DFT results

formula & method & remark & rate per path of exchange with a surface atom (25 °C) [s⁻¹] & rate per path of exchange with a surface atom (100 °C) [s⁻¹] & rate per path of exchange with a surface atom (250 °C) [s⁻¹] \\
\hline
single Mo adatom on 3% biaxially tensile-strained Al(111) & transition-state theory on r2SCAN+rVV10 & not checked against measurements; functionals disagree on its spin; the prefactor is assumed, and may be tenfold off & 1.7e+10 & 6.1e+10 & 2.6e+11 \\